{"compound": "ligand exchange [TaO(OH)3(H2O)2] + C3H6O3 → [Ta(C3H4O3)(OH)3(H2O)] + 2 H2O in water", "system": "ligand, in any protonation state: L-lactate", "method": "ωB97M-V/SMD//B3LYP-D4 with 12 explicit outer waters plus a DLPNO-CCSD(T) correction found without them", "remark": "not checked against measurements, and ωB97M-V/SMD's mean absolute error on binding constants is 1.8 log units", "log10 of the equilibrium constant at 25 °C": 4.6}
{"compound": "ligand exchange [Ti(OH)4(H2O)2] + C4H6O6 → [Ti(C4H4O6)(OH)2(H2O)2] + 2 H2O in water", "system": "ligand, in any protonation state: L-tartrate", "method": "ωB97M-V/SMD//B3LYP-D4 with no outer waters", "remark": "not checked against measurements, and ωB97M-V/SMD's mean absolute error on binding constants is 8.1 log units", "log10 of the equilibrium constant at 25 °C": 10.6, "standard Gibbs energy of reaction at 25 °C [kJ/mol]": -60.8}
{"compound": "ligand exchange [Sn(OH)4(H2O)2] + Cl⁻ + H⁺ ⇌ [SnCl(OH)3(H2O)2] + H2O in water", "method": "PBE0-D3(BJ)/SMD//B3LYP-D4 with no outer waters and a literature proton hydration energy", "remark": "not checked against measurements, and ωB97M-V/SMD's mean absolute error on binding constants is 8.1 log units", "log10 of the equilibrium constant at 25 °C": 13.2}
{"compound": "ligand exchange [TeCl2(OH)2(H2O)] + Cl⁻ + H⁺ ⇌ [TeCl3(OH)(H2O)] + H2O in water", "method": "PBE0-D3(BJ)/SMD//B3LYP-D4 with 12 explicit outer waters", "remark": "not checked against measurements, and ωB97M-V/SMD's mean absolute error on binding constants is 1.8 log units", "log10 of the equilibrium constant at 25 °C": -2.3}
{"compound": "the aqueous equilibrium [Ge(OH)6]²⁻ + C3H4O4 ⇌ [Ge(C3H2O4)(OH)4]²⁻ + 2 H2O", "system": "ligand, in any protonation state: malonate", "method": "PBE0-D3(BJ)/SMD//B3LYP-D4 with 12 explicit outer waters", "remark": "not checked against measurements, and ωB97M-V/SMD's mean absolute error on binding constants is 1.8 log units; a species often fell apart among outer waters", "log10 of the equilibrium constant at 25 °C": 11.6}
{"compound": "aqueous equilibrium [NbO(O2)(OH)2(H2O)2]⁻ + H2O2 ⇌ [NbO(O2)2(H2O)2]⁻ + 2 H2O", "system": "ligand, in any protonation state: peroxide", "method": "LC-ωPBE-D3(BJ)/SMD//B3LYP-D4 with no outer waters", "remark": "not checked against measurements, and ωB97M-V/SMD's mean absolute error on binding constants is 8.1 log units", "log10 of the equilibrium constant at 25 °C": 5.0}
{"compound": "ligand exchange [Zr(OH)4(H2O)2] + C3H7NO2 → [Zr(C3H6NO2)(OH)3(H2O)] + 2 H2O in water", "system": "ligand, in any protonation state: L-alaninate", "method": "ωB97M-V/SMD//B3LYP-D4 with 12 explicit outer waters", "remark": "not checked against measurements, and ωB97M-V/SMD's mean absolute error on binding constants is 1.8 log units", "log10 of the equilibrium constant at 25 °C": 2.3, "standard Gibbs energy of reaction at 25 °C [kJ/mol]": -13.2}
{"compound": "reaction [WO2F3(H2O)]⁻ + HF ⇌ [WOF4(OH)]⁻ + H2O in aqueous solution", "method": "DLPNO-CCSD(T)/CBS//B3LYP-D4 plus ωB97M-V/SMD solvation with no outer waters", "remark": "not checked against measurements, and ωB97M-V/SMD's mean absolute error on binding constants is 8.1 log units", "log10 of the equilibrium constant at 25 °C": -0.5}
{"compound": "solution equilibrium [TiO(OH)4]^2- + C6H6O2 <=> [TiO(C6H4O2)(OH)2]^2- + 2 H2O with water as the solvent", "system": "ligand, in any protonation state: catecholate", "method": "r²SCAN-D4/SMD//B3LYP-D4 with 12 explicit outer waters", "remark": "not checked against measurements, and ωB97M-V/SMD's mean absolute error on binding constants is 1.8 log units", "log10 of the equilibrium constant at 25 °C": 8.7}
{"compound": "the aqueous equilibrium [MoO3(OH)]⁻ + C6H6O2 ⇌ [MoO2(C6H4O2)(OH)(H2O)]⁻", "system": "ligand, in any protonation state: catecholate", "method": "PBE0-D3(BJ)/SMD//B3LYP-D4 with 12 explicit outer waters", "remark": "not checked against measurements, and ωB97M-V/SMD's mean absolute error on binding constants is 1.8 log units", "log10 of the equilibrium constant at 25 °C": -2.0}
{"compound": "the aqueous equilibrium [Zr(OH)4(H2O)2] + CH3O3S⁻ + H⁺ ⇌ [Zr(CH3O3S)(OH)3(H2O)2] + H2O", "system": "ligand, in any protonation state: methanesulfonate", "method": "PBE0-D3(BJ)/SMD//B3LYP-D4 with 12 explicit outer waters", "remark": "not checked against measurements, and ωB97M-V/SMD's mean absolute error on binding constants is 1.8 log units", "log10 of the equilibrium constant at 25 °C": 3.9}
{"compound": "the aqueous equilibrium [VO2(OH)2]⁻ + H4SiO4 ⇌ [VO2(H3SiO4)(OH)]⁻ + H2O", "system": "ligand, in any protonation state: silicate", "method": "r²SCAN-D4/SMD//B3LYP-D4 with no outer waters", "remark": "not checked against measurements, and ωB97M-V/SMD's mean absolute error on binding constants is 8.1 log units", "log10 of the equilibrium constant at 25 °C": 2.1}
{"compound": "reaction of [TiF(OH)(H2O)4]²⁺ with HF in water to give [TiF2(H2O)4]²⁺ and H2O", "method": "ωB97M-V/SMD//B3LYP-D4 with no outer waters", "remark": "not checked against measurements, and ωB97M-V/SMD's mean absolute error on binding constants is 8.1 log units", "log10 of the equilibrium constant at 25 °C": 1.9, "standard Gibbs energy of reaction at 25 °C [kJ/mol]": -10.6}
{"compound": "conversion of [Si(OH)4] to [Si(C2H4NO2)(OH)3] in water with uptake of C2H5NO2 and release of H2O", "system": "ligand, in any protonation state: glycinate", "method": "ωB97M-V/SMD//B3LYP-D4 with 12 explicit outer waters", "remark": "not checked against measurements, and ωB97M-V/SMD's mean absolute error on binding constants is 1.8 log units", "log10 of the equilibrium constant at 25 °C": -7.5, "standard Gibbs energy of reaction at 25 °C [kJ/mol]": 42.8}
{"compound": "aqueous-phase ligand substitution step [SiO2(OH)2]²⁻ + C2H4O2 ⇄ [SiO2(C2H3O2)(OH)]²⁻ + H2O", "system": "ligand, in any protonation state: acetate", "method": "r²SCAN-D4/SMD//B3LYP-D4 with no outer waters", "remark": "not checked against measurements, and ωB97M-V/SMD's mean absolute error on binding constants is 8.1 log units", "log10 of the equilibrium constant at 25 °C": 0.2}
{"compound": "ligand exchange [TaO(OH)3(H2O)2] + C6H5NO2 → [TaO(C6H4NO2)(OH)2(H2O)] + 2 H2O in water", "system": "ligand, in any protonation state: picolinate", "method": "r²SCAN-D4/SMD//B3LYP-D4 with no outer waters", "remark": "not checked against measurements, and ωB97M-V/SMD's mean absolute error on binding constants is 8.1 log units", "log10 of the equilibrium constant at 25 °C": 6.8}
{"compound": "aqueous-phase ligand substitution step [TiOF(OH)3]²⁻ + HF ⇄ [TiOF2(OH)2]²⁻ + H2O", "method": "PBE0-D3(BJ)/SMD//B3LYP-D4 with no outer waters", "remark": "not checked against measurements, and ωB97M-V/SMD's mean absolute error on binding constants is 8.1 log units", "log10 of the equilibrium constant at 25 °C": 12.0}
{"compound": "conversion of [TaF3(OH)2(H2O)] to [TaF4(OH)(H2O)] in water with uptake of HF and release of H2O", "method": "PBE0-D3(BJ)/SMD//B3LYP-D4 with no outer waters", "remark": "not checked against measurements, and ωB97M-V/SMD's mean absolute error on binding constants is 8.1 log units", "log10 of the equilibrium constant at 25 °C": 8.2}
{"compound": "the aqueous equilibrium [WO2(OH)2(H2O)2] + C6H6O ⇌ [WO2(C6H5O)(OH)(H2O)2] + H2O", "system": "ligand, in any protonation state: phenolate", "method": "r²SCAN-D4/SMD//B3LYP-D4 with 12 explicit outer waters", "remark": "not checked against measurements, and ωB97M-V/SMD's mean absolute error on binding constants is 1.8 log units", "log10 of the equilibrium constant at 25 °C": 0.6}
{"compound": "H⁺-consuming reaction of aqueous [MoOCl(OH)3(H2O)]⁻ with Cl⁻ yielding [MoOCl2(OH)2(H2O)]⁻ + H2O", "method": "r²SCAN-D4/SMD//B3LYP-D4 with no outer waters and a literature proton hydration energy", "remark": "not checked against measurements, and ωB97M-V/SMD's mean absolute error on binding constants is 8.1 log units", "log10 of the equilibrium constant at 25 °C": 9.6}
{"compound": "binding of C2F3O2⁻ to [Ti(OH)4(H2O)2] in water with uptake of one H⁺ to form [TiO(C2F3O2)(OH)(H2O)3] and H2O", "system": "ligand, in any protonation state: trifluoroacetate", "method": "ωB97M-V/SMD//B3LYP-D4 with no outer waters and a literature proton hydration energy", "remark": "not checked against measurements, and ωB97M-V/SMD's mean absolute error on binding constants is 8.1 log units", "log10 of the equilibrium constant at 25 °C": 3.4, "standard Gibbs energy of reaction at 25 °C [kJ/mol]": -19.7}
{"compound": "aqueous-phase ligand substitution step [MoO4]²⁻ + C2H6O2 ⇄ [MoO3(C2H4O2)]²⁻ + H2O", "system": "ligand, in any protonation state: ethylene glycol", "method": "ωB97M-V/SMD//B3LYP-D4 with no outer waters", "remark": "not checked against measurements, and ωB97M-V/SMD's mean absolute error on binding constants is 8.1 log units", "log10 of the equilibrium constant at 25 °C": -7.1, "standard Gibbs energy of reaction at 25 °C [kJ/mol]": 40.4}
{"compound": "reaction of [TiO(H2O)5]²⁺ with HF in water to give [TiF(OH)(H2O)4]²⁺ and H2O", "method": "ωB97M-V/C-PCM//B3LYP-D4 with no outer waters", "remark": "not checked against measurements, and ωB97M-V/SMD's mean absolute error on binding constants is 8.1 log units", "log10 of the equilibrium constant at 25 °C": 3.5}
{"compound": "the aqueous equilibrium [Ge(OH)5]⁻ + HF ⇌ [GeF(OH)4]⁻ + H2O", "method": "PBE0-D3(BJ)/SMD//B3LYP-D4 with 12 explicit outer waters", "remark": "not checked against measurements, and ωB97M-V/SMD's mean absolute error on binding constants is 1.8 log units", "log10 of the equilibrium constant at 25 °C": 5.1}
{"compound": "conversion of [Hf(C2O4)(OH)2(H2O)3] to [Hf(C2O4)2(H2O)4] in water with uptake of C2H2O4 and release of H2O", "system": "ligand, in any protonation state: oxalate", "method": "PBE0-D3(BJ)/SMD//B3LYP-D4 with no outer waters", "remark": "not checked against measurements, and ωB97M-V/SMD's mean absolute error on binding constants is 8.1 log units", "log10 of the equilibrium constant at 25 °C": 10.2}
{"compound": "the aqueous equilibrium [Hf(OH)6]²⁻ + Cl⁻ + H⁺ ⇌ [HfCl(OH)5]²⁻ + H2O", "method": "PBE0-D3(BJ)/SMD//B3LYP-D4 with 12 explicit outer waters", "remark": "not checked against measurements, and ωB97M-V/SMD's mean absolute error on binding constants is 1.8 log units; a structure keeps a stray imaginary mode", "log10 of the equilibrium constant at 25 °C": 5.0}
{"compound": "reaction of [TiO(H2O)5]²⁺ with NH2OH in water to give [Ti(NH2O)(OH)(H2O)4]²⁺ and H2O", "system": "ligand, in any protonation state: hydroxylamine", "method": "DLPNO-CCSD(T)/CBS//B3LYP-D4 plus ωB97M-V/SMD solvation with no outer waters", "remark": "not checked against measurements, and ωB97M-V/SMD's mean absolute error on binding constants is 8.1 log units", "log10 of the equilibrium constant at 25 °C": 0.9}
{"compound": "aqueous-phase ligand substitution step [MoO3(C2H4NO2)(OH)]²⁻ + C2H5NO2 ⇄ [MoO3(C2H4NO2)2]²⁻ + H2O", "system": "ligand, in any protonation state: glycinate", "method": "ωB97M-V/SMD//B3LYP-D4 with 12 explicit outer waters plus a DLPNO-CCSD(T) correction found without them", "remark": "not checked against measurements, and ωB97M-V/SMD's mean absolute error on binding constants is 1.8 log units", "log10 of the equilibrium constant at 25 °C": 7.8}
{"compound": "the aqueous equilibrium [B(OH)4]⁻ + C2H5NO2 ⇌ [B(C2H4NO2)(OH)3]⁻ + H2O", "system": "ligand, in any protonation state: glycinate", "method": "ωB97M-V/SMD//B3LYP-D4 with 12 explicit outer waters plus a DLPNO-CCSD(T) correction found without them", "remark": "not checked against measurements, and ωB97M-V/SMD's mean absolute error on binding constants is 1.8 log units", "log10 of the equilibrium constant at 25 °C": -2.0}
{"compound": "conversion of [VO(OH)3] to [VO2(C2H4NO2)(H2O)] in water with uptake of C2H5NO2 and release of H2O", "system": "ligand, in any protonation state: glycinate", "method": "ωB97M-V/SMD//B3LYP-D4 with no outer waters", "remark": "not checked against measurements, and ωB97M-V/SMD's mean absolute error on binding constants is 8.1 log units", "log10 of the equilibrium constant at 25 °C": 1.0, "standard Gibbs energy of reaction at 25 °C [kJ/mol]": -5.9}
{"compound": "aqueous equilibrium [Ge(OH)5]⁻ + C6H6O2 ⇌ [Ge(C6H4O2)(OH)3]⁻ + 2 H2O", "system": "ligand, in any protonation state: catecholate", "method": "ωB97M-V/SMD//B3LYP-D4 with no outer waters", "remark": "not checked against measurements, and ωB97M-V/SMD's mean absolute error on binding constants is 8.1 log units", "log10 of the equilibrium constant at 25 °C": 8.5, "standard Gibbs energy of reaction at 25 °C [kJ/mol]": -48.5}
{"compound": "conversion of [Si(OH)4] to [Si(C2H3O2)(OH)3] in water with uptake of C2H4O2 and release of H2O", "system": "ligand, in any protonation state: acetate", "method": "ωB97M-V/SMD//B3LYP-D4 with 12 explicit outer waters plus a DLPNO-CCSD(T) correction found without them", "remark": "not checked against measurements, and ωB97M-V/SMD's mean absolute error on binding constants is 1.8 log units", "log10 of the equilibrium constant at 25 °C": -2.8}